MACE-MPA-0 (machine-learned potential) run on triclinic ZnCd2MgTe3Se in P1 finished: formation enthalpy = -0.64 eV atom⁻¹
r2SCAN run on TaAs in I41md, (100) surface, 6.9 Å film finished: workfunction = 4.87 eV
LDA run on trigonal In2AsSb in P3m1, neutral antimony interstitial (Sb_i), 36-atom supercell (remark: doubtful) finished: cell spin magnetic moment = 0.000 Bohr magnetons, largest atomic spin magnetic moment = 0.000 Bohr magnetons
r2SCAN run on trigonal Cd5MgSe6 in P3m1, neutral selenium vacancy defect (VSe) (site 3 of 6), 48-atom supercell finished: average outward breathing displacement of the defect's nearest neighbours = -0.283 Å, maximum host-atom displacement = 0.824 Å